Calculations on the Sr-Ag compound Sr$_4$Ag (Fmmm, #69) with r²SCAN yield a density of electronic states g(E) within roughly 0.4 eV on either side of the Fermi level of 1.033 states/eV per atom, a G$_{VRH}$ of 8.01 GPa, a Young's modulus (Voigt–Reuss–Hill average) of 20.69 GPa, a VRH Poisson's ratio of 0.291, a longitudinal wave speed c$_L$ in a polycrystal of 2.829 km s⁻¹ and a transverse elastic wave velocity in the polycrystal of 1.535 km s⁻¹. With r2SCAN+SOC, we obtain for Ga substituting for Ta in TaPd (P4/nmm) (1 in 16) a density of electronic states g(E) within roughly 0.4 eV on either side of the Fermi level of 0.478 states/eV per atom. With BLYP, we obtain for Ta3Nb3W4Mo2 (I4/mmm) a density of electronic states g(E) within roughly 0.4 eV on either side of the Fermi level of 0.721 states/eV per atom. With MS1, we obtain for a bismuth-for-tungsten substitution in monoclinic WP$_2$ (site fraction 1/12) a density of electronic states g(E) within roughly 0.4 eV on either side of the Fermi level of 0.338 states/eV per atom. Calculations on neutral germanium on the gallium site in vanadium gallium germanide (V$_5$GaGe$_2$) (C2/c, #15) (32-atom supercell) with r²SCAN yield a density of electronic states g(E) within roughly 0.4 eV on either side of the Fermi level of 0.754 states/eV per atom. With r2SCAN+D3(BJ)-ATM, we obtain for a niobium-for-hafnium substitution in ordered Hf$_{0.5}$Ti$_{0.5}$In$_{0.5}$Al$_{0.5}$ (P4mm, #99) (site fraction 1/8) a density of electronic states g(E) within roughly 0.4 eV on either side of the Fermi level of 0.668 states/eV per atom. Calculations on a zinc-for-iridium substitution in Mn-Fe-Ir-Al compound MnFeIrAl (R3m, #160) (site fraction 1/8) with r²SCAN yield a density of electronic states g(E) within roughly 0.4 eV on either side of the Fermi level of 0.635 states/eV per atom and a maximum local spin moment of 3.690 Bohr magnetons. With PBEsol, we obtain for a niobium-for-titanium substitution (3-fold site) in alpha-Ti$_3$C$_2$Si (site fraction 1/24) a density of electronic states g(E) within roughly 0.4 eV on either side of the Fermi level of 0.302 states/eV per atom. Calculations on In5AlAs6 (P-1) with LDA yield a density of electronic states g(E) within roughly 0.4 eV on either side of the Fermi level of 0.496 states/eV per atom. With HSE06, we obtain for a lead-for-silver substitution in Mg-Ag compound Mg$_{13}$Ag$_2$ (P-1, #2) (site fraction 1/6) (remark: doubtful) a density of electronic states g(E) within roughly 0.4 eV on either side of the Fermi level of 0.311 states/eV per atom. Calculations on a neutral gold vacancy in Ca-Au-Zn compound Ca$_2$Au$_3$Zn$_6$ (P31m, #157) (33-atom supercell) with r²SCAN yield a density of electronic states g(E) within roughly 0.4 eV on either side of the Fermi level of 0.406 states/eV per atom. With PBEsol, we obtain for a zinc-for-gallium substitution (10-fold site) in Ca-Ag-Ga compound CaAg$_6$Ga$_4$ (P-6m2, #187) (Zn doping level: 12.5%) a density of electronic states g(E) within roughly 0.4 eV on either side of the Fermi level of 0.355 states/eV per atom. Calculations on a nitrogen-for-carbon substitution in titanium gallium carbide (Ti$_6$GaC) (R-3, #148) (site fraction 1/4) with PBEsol yield a density of electronic states g(E) within roughly 0.4 eV on either side of the Fermi level of 1.047 states/eV per atom. Calculations on Sc$_{15}$Mo$_3$N$_{17}$F (P1, #1) with TM yield a density of electronic states g(E) within roughly 0.4 eV on either side of the Fermi level of 0.332 states/eV per atom. With HSE06, we obtain for the Au-Cu compound Au$_5$Cu$_3$ (Cmmm, #65) a density of electronic states g(E) within roughly 0.4 eV on either side of the Fermi level of 0.214 states/eV per atom. With HSE06, we obtain for an aluminum-for-platinum substitution in Ca-Y-Pt compound CaYPt$_2$ (Fm-3m, #225) (site fraction 1/16) a density of electronic states g(E) within roughly 0.4 eV on either side of the Fermi level of 0.414 states/eV per atom. With HSE06, we obtain for a calcium-for-strontium substitution (14-fold site) in Sr-Cu-Sn compound Sr$_3$CuSn$_3$ (P-1, #2) (site fraction 1/12) a density of electronic states g(E) within roughly 0.4 eV on either side of the Fermi level of 0.258 states/eV per atom. Calculations on Ge substituting for V (12-fold site) in V3B2 (P4/mbm) (1 in 18) with HSE06 yield a density of electronic states g(E) within roughly 0.4 eV on either side of the Fermi level of 0.267 states/eV per atom. With PBEsol, we obtain for a neutral V-on-Cr antisite in V2MoCr (Fm-3m) (32-atom cell) a density of electronic states g(E) within roughly 0.4 eV on either side of the Fermi level of 1.007 states/eV per atom. Calculations on neutral interstitial lanthanum in La-Ir-Pd-Sn compound La$_3$IrPd$_2$Sn$_3$ (P-62m, #189) (27-atom supercell) with AM05 yield a density of electronic states g(E) within roughly 0.4 eV on either side of the Fermi level of 0.505 states/eV per atom. With r²SCAN, we obtain for the Nb-Mo-Cr compound NbMoCr$_4$ (F-43m, #216) a density of electronic states g(E) within roughly 0.4 eV on either side of the Fermi level of 1.205 states/eV per atom. Calculations on the Nb-Au compound NbAu$_5$ (P2/m, #10) with r²SCAN yield a density of electronic states g(E) within roughly 0.4 eV on either side of the Fermi level of 0.714 states/eV per atom, a G$_{VRH}$ of 29.01 GPa, a Young's modulus (Voigt–Reuss–Hill average) of 82.09 GPa, a VRH Poisson's ratio of 0.415, a longitudinal wave speed c$_L$ in a polycrystal of 3.437 km s⁻¹ and a transverse elastic wave velocity in the polycrystal of 1.310 km s⁻¹. Calculations on neutral titanium on the iridium site in titanium iridium silicide (TiIrSi) (Pnma, #62) (24-atom supercell) with HSE06 (remark: doubtful: the average over energy may be far from the value at the Fermi level itself, and can even change the other way) yield a density of electronic states g(E) within roughly 0.4 eV on either side of the Fermi level of 0.401 states/eV per atom. With HSE06, we obtain for a gold-for-rhodium substitution (6-fold site) in ytterbium rhodium antimonide (Yb$_4$Rh$_7$Sb$_6$) (Im-3m, #229) (site fraction 1/14) a density of electronic states g(E) within roughly 0.4 eV on either side of the Fermi level of 0.276 states/eV per atom.